Formula	System	Method	Remark	Result
amorphous indium gallium zinc oxide with an atomic ratio of In:Ga:Zn = 2:3:1	Ga atom (with a share of the trapped electrons; neighbours O at 1.85, 1.91 and 1.95 Å; nearest metal In at 2.75 Å; 1.55 Å from the defect) at an O vacancy (charge 0; the missing O was bonded to 2 In, 1 Ga and 1 Zn; nearest metals Ga at 1.6 Å, In at 1.7 Å, Zn at 2.1 Å, In at 2.5 Å and In at 3.5 Å)	r2SCAN	such values missed their lab check; a learned potential made the glass	nuclear quadrupole coupling constant C_Q of ⁷¹Ga -14.1 MHz; electric-field-gradient (EFG) asymmetry η 0.29
zircon-type HfSiO4	Ru incorporated on the Hf sublattice (Ru_Hf), optimal growth conditions for doping, Ru at -1.39 eV and Hf at -9.45 eV on a chemical-potential scale where the pure elements are 0	r2SCAN with HSE06 band edges	not checked against measurements	formation energy with the Fermi level at midgap 2.42 eV
α-AlF3(01-12) with one added AlF3 unit	ligand transfer F* + Sn(acac)2 → acac* + SnF(acac), which hands acac to the added Al atom (originally bonded to 5 F), 1.92 nm² cell	r2SCAN+rVV10	not checked against measurements	ΔE_ads before reaction (negative if bound) -0.70 eV; reaction energy with products still adsorbed, relative to the separated reactants -2.10 eV; ΔE (separated reactants → separated products, most stable surface structure found) -1.03 eV
zero-bias junction of FE Hf0.5Zr0.5O2(001) (Pca2_1) with Ti-terminated TiN(111) on both sides	single-domain ordered alloy with 8 cation layers, abrupt contacts to rock-salt TiN strained to the film's lattice, zero of polarization at cubic fluorite, polarized toward the top contact, where 1/2 N is added per outermost cation	PBEsol with a finer k-mesh on r2SCAN+rVV10 geometries	not checked against measurements; the reference film became distorted at an interface; includes any change in the interface's reconstruction	ΔE(stoichiometric → N-rich interface), with N taken from N2 at 0 K, uncorrected -3.50 eV per N added
an isolated pair of neutral Ru and Tl atoms	lowest electronic state found, the interaction energy over the bare nuclei's repulsion	scalar-relativistic r2SCAN	not checked against measurements	Coulomb screening function at an internuclear distance of 0.9 Å 0.00805; Coulomb screening function at an internuclear distance of 1 Å 0.00562
elementary step CH3CHCH3* + * → CH3CCH3* + H* on Al3Ti(110) with Al termination	-	rev-vdW-DF2	not checked against measurements	ΔrE for separately adsorbed species 0.44 eV
amorphous indium gallium zinc oxide with an atomic ratio of In:Ga:Zn = 1:3:2	Ga atom (bonded to 4 O at 1.82 to 1.86 Å) (the 3rd highest in coupling of 3 such), non-defective cell, melt-quench realization 7	LAK on r2SCAN geometries	such values missed their lab check; a learned potential made the glass; the sign means little, as η is near 1	nuclear quadrupole coupling constant C_Q of ⁷¹Ga -14.2 MHz
reaction [Sr(NH3)(H2O)8]²⁺ ⇌ [Sr(NH3)(OH)(H2O)5]⁺ + 2 H2O + H⁺ in aqueous solution	-	ωB97M-V/SMD//B3LYP-D4 with no outer waters and a literature proton hydration energy	this method missed its lab check; the method's mean absolute error on like measurements is 4.1 log units	−log Ka at 25 °C 13.5; standard Gibbs energy of reaction (ΔrG°) at 25 °C 76.9 kJ/mol
a shorted capacitor of polar (Pca21) Hf0.5Zr0.5O2 (001) between Au(111) electrodes	8 cation planes thick, ordered alloy, fcc Au strained to fit the film, abrupt single-domain model, polarization counted from cubic fluorite, at the interface that the polarization points away from	r2SCAN+rVV10	not checked against measurements; an electrode reconstructed; the film reconstructed here	N_contacts/A for Hf(film)–Au(electrode) 3.8 per nm²; shortest Hf(film)–Au(electrode) distance 3.45 Å; average contact length d_avg from hafnium in the film to gold in the electrode 3.55 Å
P-doped silica glass (PSG, atomic P/Si = 1/8, Si32P4O74 supercell)	one CO2 molecule, at one cell's limiting aperture, a ring window of 10 Si and 10 O atoms, centered 2.09 Å from the closest atom of the undeformed glass, nearest contact C–O 2.52 Å	PBE0-D3(BJ) on r2SCAN+rVV10 geometries	not checked against measurements; the glass is a bond-switching model	overall permeation barrier along the optimal minimum-energy path (MEP) through the glass, referenced to the isolated gas species 0.77 eV; bottleneck energy of the easiest diffusion path through the glass, relative to the most stable site 1.18 eV
free-standing (111) slab of polar orthorhombic (Pca21) Hf0.5Zr0.5O2 with 8 cation layers	c-axis polarization, plane-by-plane Hf/Zr alternation, 1 extra F⁻ on the + surface and as many F in place of O on the − surface per 45 Å² cell	r2SCAN+rVV10	not checked against measurements	eff. coordination no., cation layer 7 from the positive-polarization side 6.8; eff. coordination no., cation layer 8 from the positive-polarization side 5.9
amorphous Si3N4 film surface with NH2 and NH site densities of 4.3 and 4.3 nm⁻², respectively	reaction [CH3O3S]* + MoO2Cl2 → Cl* + [CH3O3S]MoO2Cl at a full inhibitor layer of methanesulfonic acid (bound by MeSO3H + NH2* → CH3SO3* + NH3; 3.4 per nm²), 1.16 nm² supercell, gas pressure 10 Pa	transition-state theory on optB88-vdW//r2SCAN+rVV10	not checked against measurements; from a constrained structure, not a true saddle; its edge-sharing tetrahedra may be unusually reactive; one patch of a glass that a learned potential made; the slab has a lower form; with estimated vibrations	common logarithm of the forward reaction rate coefficient (per second, from the adsorbed state) at 400 °C -5.2
CH2F2 on clean Ru(0001)	undissociated, 0.99 molecules/nm²	r2SCAN+rVV10	-	sum of the net atomic Bader charges over the adsorbate -0.05 e; Φ(with adsorbate) − Φ(without adsorbate) -0.74 eV
gaseous SiH2(NCMe)	name: (acetonitrile)dihydridosilicon	CCSD(T)//ωB97X-D3(BJ)	not checked against measurements	vertical ionization energy 7.33 eV; adiabatic ionisation potential (AIP) 6.76 eV; adiabatic electron affinity (anion is a weakly bound complex of fragments) 0.70 eV; VDE (anion optimizes to a loose complex of fragments) 1.52 eV
amorphous indium gallium zinc oxide with an atomic ratio of In:Ga:Zn = 2:1:1	In atom (bonded to 5 O; to 6 O without the defect; 3.84 Å from the defect) at an O vacancy holding one H (charge -1; as H on metal; the missing O was bonded to 2 In and 1 Ga; nearest metals Ga at 1.5 Å, In at 1.7 Å, In at 2.3 Å, Ga at 3.8 Å and In at 3.9 Å)	r2SCAN	not checked against measurements; a learned potential made the glass; metals trap two of the electrons, and in HSE06 such forms are almost never as stable as charge +1; without the cell's charged background, about 0.2 eV higher per unit of positive charge; with the core hole its sign may differ	initial-state contribution to the In 1s binding energy shift from the average over In atoms in the defect-free film -0.28 eV; initial-state ΔBE(In 1s) vs. the same atom without the defect 0.00 eV
adsorption layer of NH on the (10-11) facet of epsilon-phase TaN with nitrogen termination	slab area 1.12 × 10⁻¹⁴ cm² per cell	RPBE//rev-vdW-DF2	not checked against measurements; the surface itself rearranges; a forced packing, past saturation; lies above a mixture of thinner and denser layers in rev-vdW-DF2	integral formation energy per adsorbate at 14.3 nm⁻², NH3(g)/H2(g) references 0.84 eV
first intermediate in the aqueous cleavage of the Si-N bond of Si(OSiH3)2(OH)-NHSiH3 (a cluster model of silicon oxynitride) by water	3 further explicit waters, in pure water, associative path; at this point: adduct	ωB97M-V/SMD//B3LYP-D4	-	Wiberg bond order between the central Si and the leaving N 0.73; IAO-derived charge of the silicon center 1.82 e; intrinsic atomic orbital (IAO) charge of the departing nitrogen -1.17 e
amorphous indium gallium zinc oxide with an atomic ratio of In:Ga:Zn = 4:2:3	H atom (neighbours Ga at 1.59 Å (which has 3 O); nearest O at 2.50 and 2.60 Å) at an O vacancy holding one H (charge 0; as H on metal; the missing O was bonded to 1 In, 1 Ga and 2 Zn; nearest metals In at 1.7 Å, In at 2.2 Å, In at 2.3 Å, Zn at 2.9 Å and Ga at 3.4 Å)	LAK on r2SCAN geometries	a learned potential made the glass; this form is never the stable one in HSE06	l = 0 component of the spin population in the atom's PAW augmentation sphere 0.001 electrons
O⁻ formation from gas-phase AsO by electron attachment with loss of atomic As	-	CCSD(T)//ωB97X-D3(BJ)	not checked against measurements	0 K thermochemical threshold energy 3.44 eV
two-atom system of uncharged Fe and I in free space	lowest electronic state found, interaction energy divided by the bare nuclear Coulomb repulsion	scalar-relativistic r2SCAN	not checked against measurements	Coulomb screening function at an internuclear distance of 0.3 Å 0.130; Coulomb screening function at an internuclear distance of 0.35 Å 0.102; Coulomb screening function at an internuclear distance of 0.4 Å 0.0818; Coulomb screening function at an internuclear distance of 0.45 Å 0.0662; Coulomb screening function at an internuclear distance of 0.5 Å 0.0528; Coulomb screening function at an internuclear distance of 0.6 Å 0.0340
the reaction AlH(N(CH3)3)* → AlH* + N(CH3)3* on Al-terminated γ-TiAl(110)	-	rev-vdW-DF2	-	breaking Al-N bond distance at the TS 2.86 Å; imaginary frequency of the transition state (magnitude, rigid slab) 29 1/cm; net charge on the adsorbate at the saddle point (Bader partitioning) -0.11 e; ZPVE correction to the forward barrier height -0.05 eV
GaN	S hopping between interstitial positions, path: the lowest for long-range travel within one plane, charge 0	r2SCAN	a rival form or path lies close; not checked against measurements	migration energy Em at ΔV/V0 = -1.5% (hydrostatic) 1.197 eV; migration energy Em at ΔV/V0 = +1.5% (hydrostatic) 1.217 eV; migration energy at -2% biaxial strain in the (001) plane 1.280 eV; migration energy at +2% biaxial strain in the (001) plane 1.178 eV; Em under [100] uniaxial stress at -1% strain (most favourable orientation) 1.233 eV; Em under [100] uniaxial stress at +1% strain (most favourable orientation) 1.211 eV
aluminum at a Σ13 (510)[001] symmetrical tilt grain boundary in body-centered cubic molybdenum	occupying Mo lattice sites, 3.95 solutes per nm²	PBEsol + Landauer transport	the same calculation in r2SCAN missed its lab check on pure metals' clean boundaries; the solute changed the boundary's structure; may not be converged	ΔRA relative to the clean boundary 0.377 fΩ m²; ASR (area-specific resistance) 0.936 fΩ m²; mean electron reflectivity 54.3 %; Landauer G/A 0.5804 ×10¹⁵ S/m²
hydroxylated monoclinic HfO2(-111) slab with a terminal OH density of 2.3 nm⁻² and a bridging OH density of 2.3 nm⁻²	reaction Hf(NMe2)4 → Hf(NMe2)3* + NMe2* (with further changes of bonds; Hf(NMe2)4 = tetrakis(dimethylamido)hafnium), 1.31 nm² of surface per supercell	rev-vdW-DF2//r2SCAN+rVV10	r2SCAN+rVV10 missed its lab check on barriers	ETS − EIS, with the adsorbed state as initial state (IS) 0.73 eV; ΔETS (vs. separated reactants) -1.67 eV